According to RPBE, the (010) orthorhombic AuNiSn8 surface [C222] has a ΔE_C (RPBE) of 4.15 eV, a RPBE E_ad(CH3) of 1.34 eV and a RPBE-calculated ΔE_ads(C) − ΔE_ads(CH3) of 2.81 eV.
According to DFT (r2SCAN), cubic H6IrNaTl2 [Fm-3m] has a formation enthalpy of -0.09 eV per atom.
According to DFT (r2SCAN), rhombohedral C2MgSi2 [R-3m] has a formation enthalpy of -0.15 eV per atom.
At the G0W0@HSE06 level, rhombohedral ordered Hg0.5Cd0.5Te [R3m] (start: HSE06) shows a min. E_g^dir (G0W0, HSE06 start) of 0.78 eV and an excess of the smallest direct quasiparticle bandgap over the fundamental one in one-shot GW from HSE06 of 0.00 eV.
According to r²SCAN+rVV10, monoclinic CsNb16Si4Te16 [C2/m] has an elongation of the Wulff shape of 6.54, a flatness of the Wulff polyhedron of 1.25, a Wulff area ratio A_{hkl}/A_total for the dominant form of 41 %, an area-weighted mean surface energy from the Wulff construction of 0.23 J/m², a nanoparticle formation energy (size 5 nm) of -0.681 eV per atom and a Wulff crystal sphericity of 0.63.
At the HSE06, as a correction to r²SCAN+rVV10 level, the (0001) hexagonal Se2W surface [P63/mmc] shows a HSE06 depth of the valence band maximum below the vacuum level of 4.97 eV and an EA (HSE06, most stable surface) of 3.75 eV. Experiment gives the (0001) surface of Se2W (P63/mmc) an ionisation energy of 5.3 eV ((0001) face, photoemission). Experiment gives Se2W (P63/mmc) an electron affinity of 4 eV (n-type).
According to DFT (r2SCAN), monoclinic B2GaNi3 [C2/m] has a crystallographic density D_x of 7.98 g cm⁻³, an E_hull (compound itself excluded from the hull) of 34 meV/atom, a cohesive energy E_c of 5.14 eV per atom and a Fermi-level density of states of 0.26 per eV per atom.
According to r²SCAN+U, rhombohedral Mn4O24P6Sr [R-3] has a formation enthalpy of -2.32 eV per atom.